Calculated properties

1. Fe5Si2S in P4/mmm: r2SCAN volume 12 Å³/atom
2. cobalt gallium antimonide CoGaSb2 in Cmce: r2SCAN+rVV10 volume 20 Å³/atom
3. magnesium aluminum oxide Mg7Al22O40 in Cm: r2SCAN volume 9 Å³/atom
4. sodium tantalum tungsten nitride NaTaWN4 in P2_1/m: r2SCAN volume 13 Å³/atom
5. lanthanum titanium oxide La3TiO6 in P1: r2SCAN+U volume 14 Å³/atom
6. zirconium niobium germanide Zr2NbGe2 in P4/mbm: r2SCAN volume 18 Å³/atom
7. Bi3RhZrIr3O14 in R-3m: r2SCAN volume 12 Å³/atom
8. WS4 in C2: r2SCAN+rVV10 volume 24 Å³/atom
9. lanthanum tungsten nitride LaW2N3 in P4/mmm: r2SCAN volume 13 Å³/atom
10. Si3ON3Cl in Pca2_1, non-spin-polarized: r2SCAN+rVV10 volume 14 Å³/atom
11. ε-Fe5Al8: r2SCAN volume 13 Å³/atom
12. LaSbAs2 in Cm: r2SCAN+rVV10 volume 26 Å³/atom